## LuInI6 (C2)
r2SCAN+D3(BJ) results
hole eff. mass (directional harmonic avg.): 1.077 m_e

## trigonal HfP2O6F2 (#164)
MGGAC results
remark: doubtful
hole eff. mass (directional harmonic avg.): 2.233 m_e

## Ca2Mn3ReO16 (Cm)
rVV10 results
remark: doubtful
hole eff. mass (directional harmonic avg.): 4.607 m_e

## rhombohedral GaIn3Sr2O8 (#166)
PBEsol results
remark: doubtful
hole eff. mass (directional harmonic avg.): 1.934 m_e